formula  space group  method  remark  volume [Å³/atom]
LaBa₃O₄  #12  r²SCAN+D3(BJ)-ATM  -  19.8
ZrTi2SiO8  Cmmm  SevenNet-l3i5 (machine-learned potential)  -  10.6
Al₂CaSrO₅  #8  DFT-PBEsol  -  11.8
InTi₃  #139  DFT (r2SCAN)  -  18.0
IrRhGa8Al2  I422  hybrid DFT (HSE06)  -  16.6
PtCuSb  #216  DFT-PBEsol  -  18.6
Al₈Rh₂NiCoIr₂  #44  hybrid DFT (HSE06)  -  14.1
Sn₄PtIr₃Mn₄  #215  PET-OMat-S (machine-learned potential)  not the ground state  19.5